DFT-r2SCAN run on C54 RuAl2, Ga substituting for Al (Ga_Al), 1/32 substitution finished: lattice constant a = 4.706 Å, unit cell dimension b = 7.984 Å, lattice parameter c = 8.781 Å, average distance from the dopant site to its 10 nearest neighbors = 2.648 Å, change in average atomic volume = 0.022 %
DFT-PBEsol run on calcite-type iron borate [R-3c, No. 167], neutral antisite B on the Fe sublattice (B_Fe), supercell of 40 atoms finished: average nearest-neighbor outward relaxation at the defect site = -0.072 Å, max. displacement of host atoms = 0.339 Å